Simulation summary

1. SiGe [P-3m1]: WC (remark: doubtful: the gap is so narrow that the bands may be crossed or inverted) theoretical bandgap energy 0.03 eV [expt.: Si0.5Ge0.5 (alloy, amorphous): optical gap 1.45 eV (film, hydrogenated a-Si,Ge:H, about 50 at.% Ge, glow discharge, Tauc plot)]
2. zinc-blende boron monophosphide [F-43m]: WC theoretical bandgap energy 1.18 eV [expt.: band gap 2.0 eV (zinc blende)]